Calculated properties

Calculations on YCuOSe in P4/nmm, no. 129 with r²SCAN yield a crystal density of 6.27 g/cm³, an energy relative to the most stable decomposition products of 13 meV atom⁻¹ and a cohesive energy of 5.53 eV atom⁻¹.